crystal	symmetry	method	result
RuAsP	No. 31	DFT (r2SCAN)	rms displacement along one axis at 0 K (Ru) 0.029 Å; rms displacement along one axis at 0 K (As) 0.035 Å; rms displacement along one axis at 0 K (P) 0.042 Å
pyrochlore Dy2Tc2O7	-	DFT (r2SCAN)	rms displacement along one axis at 0 K (Dy) 0.033 Å; rms displacement along one axis at 0 K (Tc) 0.030 Å; rms displacement along one axis at 0 K (O) 0.054 Å